formula, symmetry, system, theory, remark, result
ScInAl2N4, P3m1, "neutral Al vacancy (site 2 of 2), 32-atom cell", DFT-r2SCAN, -, computed widest gap near the Fermi level 0.556 eV; computed gap between filled and empty levels 0.556 eV
MoReS3Se, "Pm, No. 6", -, PET-MAD-S 1.6 (machine-learned potential), doubtful: it includes the strain energy of another functional's geometry, formation energy -0.63 eV per atom
MgMnO2, "C2/m, No. 12", -, SCAN, -, largest spin moment on one atom 4.493 μB
Zr2Zn, "I4/mmm, No. 139", -, PET-MAD-S 1.6 (machine-learned potential), -, formation energy -0.22 eV per atom